First-principles data

an O vacancy with added 2 H near the interface of amorphous HfO2 on amorphous InGaZn4O7, 0.9 Å into the amorphous InGaZn4O7 from interface 2; r2SCAN (remark: one site in one model; one charge is only metastable; includes a wider rearrangement of the stack; the same calculation in HSE06 missed its lab check); transition level above valence band of amorphous InGaZn4O7 (+2/0): 2.56 eV
O vacancy with 2 added H atoms near the amorphous Al2O3/amorphous InGaZn4O7 interface, 6.4 Å into the amorphous InGaZn4O7 from interface 1; TASK (remark: one site in one model; a metastable level in HSE06; the glass itself may hold the carrier; the passivant doesn't stay bonded at the defect; a nearby site is lower; a lower state of another sort isn't counted; includes a wider rearrangement of the stack; the same calculation in HSE06 missed its lab check); transition level above valence band of amorphous InGaZn4O7 (+3/+2): 0.48 eV